Hf2RuRh in #225 / r2SCAN / bulk modulus B0: 202 GPa
Pb4Mg2S3Se3 in #12 / MACE-MPA-0 (machine-learned potential) (remark: without LO-TO splitting) / top zone-centre optical mode: 217 cm⁻¹
Li2GeF6 in #162 / r2SCAN / κph ∥ c at room temperature: 5.386 W/(m K)
TaIr2 in #10 / HSE06 / calculated bandgap energy: 0.0 eV
Ti4Ga2CN in #164 / WC (remark: doubtful: it includes the strain energy of another functional's geometry) / formation enthalpy: -1.1 eV/atom
ScIn2AlN4 in #160 / LDA / cell volume per atom: 11 Å^3/atom
Pd9InSn2 in P-3m1 / r2SCAN / density of states within about 0.4 eV of the Fermi energy: 0.575 states/eV per atom / maximum zone-centre phonon frequency ω_max of the modelled cell: 199.0 cm⁻¹ / E_mix (ref. Pd3Sn and Pd3In, both Pm-3m): 0.704 meV/atom
LaCu2HgSi in #107 / r2SCAN+SOC / calculated bandgap energy: 0.0 eV
Mg3Hf2ZrNi6 in #71 / r2SCAN / density of states within about 0.4 eV of the Fermi energy: 0.675 states/eV per atom / maximum zone-centre phonon frequency ω_max of the modelled cell: 310.3 cm⁻¹ / E_mix (ref. MgZrNi2 and MgHfNi2, both Fm-3m): 0.531 meV/atom
Nb3VSn2 in #38, in the unit cell of HfNb3Sn2 / PET-OMat-S (machine-learned potential) / lowest zone-centre optic mode frequency (negative when imaginary): 87.90 cm⁻¹
Pd6Au2CdAg3 in #107 / PBEsol (remark: without LO-TO splitting) / top zone-centre optical mode: 203 cm⁻¹
SrCaPb2TeSe2S in #6 / HSEsol (remark: doubtful: it includes the strain energy of another functional's geometry) / E_mix (ref. SrCaPb2TeS3 and SrCaPb2TeSe3, both Pm): -12.53 meV/atom
Ag3VTe4 in #215, under biaxial strain of -2% in the (110) plane / HSE06 / calculated minimum direct band gap: 1.438 eV / strain-induced change in total energy: 2.538 meV/atom / mean in-plane normal stress in the tension-positive convention: -0.593 GPa
BaSrFe2O6 in #225 / PET-OMat-S (machine-learned potential) / bulk modulus B0: 120 GPa
MgCd2S3 in #164, under biaxial strain of +1.5% in the (0001) plane / PBEsol (remark: doubtful: two programs disagree under PBEsol) / ne − no: -0.036
Rh2CdGa3 in #69 / HSE06 / cell volume per atom: 18 Å^3/atom
AuCuAl2Se4 in #82, under +1.12% shear between [100] and [001] / r2SCAN / strain-induced change in total energy: 0.121 meV/atom / tangential stress: 0.152 GPa
Mo3W3Pt2 in C2 / r2SCAN / average distance between Mo and its 12 nearest neighbours: 2.825 angstrom / average distance between W and its 12 nearest neighbours: 2.826 angstrom
Ta3HfC4 in #47 / PBEsol / bulk modulus B0: 320 GPa
Ga3Al4P3As4 in R3m / GFN1-xTB (tight binding) / cell volume per atom: 22 Å^3/atom
BaAgGa3 in #119, in the unit cell of BaMgGa3 / r2SCAN+rVV10 / density of states within about 0.2 eV of the Fermi energy: 0.393 states/eV per atom
CuAl in Pm-3m / WC / density of states within about 0.4 eV of the Fermi energy: 0.323 states/eV per atom
SrPd7 in Fm-3m / SG4 / density of states within about 0.2 eV of the Fermi energy: 1.404 states/eV per atom / Voigt–Reuss–Hill shear modulus: 47.11 GPa / Young's modulus (Voigt–Reuss–Hill average): 127.8 GPa / elastic constant C11: 183.4 GPa / elastic constant C12: 130.1 GPa / elastic constant C44: 68.90 GPa
CaZn2As2 in #164, under biaxial strain of -3% in the (0001) plane / PBEsol (remark: doubtful) / electron effective mass: 0.30 mₑ